| Crystal | Space group | Case | Method | Result |
|---|---|---|---|---|
| Cd2Cs2S3 | C2/m, monoclinic | (010)-oriented surface, atoms: as cut | r2SCAN+rVV10 | ionization potential (semilocal DFT) 4.51 eV; electron affinity E_ea calculated with a semilocal XC functional 2.58 eV |
| RuSb7As24Te48 | Cm, monoclinic | - | r2SCAN+rVV10 | calculated density 5.97 g/cc; decomposition energy ΔE_d (compound minus competing phases) 39 meV atom⁻¹; cohesive energy per atom 2.76 eV per atom; DOS(E_F) 0.16 per eV per atom |